r2SCAN with HSE06 band edges gives v_{Ga} in CaGa2P2 (space group P63/mmc) (in the growth that favours it most) (remark: further charges may be stable) a defect formation energy at mid-gap of 1.19 eV.
r2SCAN+rVV10 with HSE06 band edges predicts that Ho_{K} in Rb2K2OI2 (space group I4/mmm) (in the growth that favours it most) (remark: further charges may be stable) has a defect formation energy at mid-gap of 3.60 eV.
r2SCAN with HSE06 band edges gives Li_{i} in Li2HfO3 (space group C2/c) (in the growth that favours it most) (remark: further charges may be stable) a defect formation energy at mid-gap of -0.52 eV.
r2SCAN with HSE06 band edges gives Eu_{Ca} in Ca3Ga2P4 (space group C2/c) (site 4e at 0 0.1 0.25, in the growth that favours it most) a defect formation energy at mid-gap of 0.11 eV.